At the DFT (PBEsol) level, substitutional Sn on the Ru site at the Σ3 (111)[11̄0] symmetric tilt grain boundary of CsCl-type RuAl (Γ = 1/0.62 atoms/nm²) (remark: not checked against measurements) shows a lowest segregation energy, referenced to a substitutional site in bulk RuAl (negative values favour segregation) of -0.16 eV.
At the DFT (PBEsol) level, chlorine substituted for aluminum at the coincidence interface of RuAl(110) and oxygen-terminated alpha-quartz SiO₂(0001) (one solute atom per 1.26 nm², with SiO₂ strained 1.1% and -1% to fit a 10:6 surface-cell match at 0° rotation) (remark: not checked against measurements; an idealized interface, with no sites tried inside the SiO2; the partner has distorted; the interface was relaxed in a higher electronic state; the solute relaxes over 1 Å off that site) shows a lowest segregation energy, referenced to a substitutional site in bulk RuAl (negative values favour segregation) of -3.71 eV.